## Ba₂LaO₆Th (P2₁/c, monoclinic)
r2SCAN meta-GGA results
magnetisation: 0.063 T
spin polarisation at Fermi level: -100 %

## F₆KRb₂Tm (C2/m, monoclinic)
HSE06 hybrid DFT results
remark: 4f levels left out
calculated band gap: 8.5 eV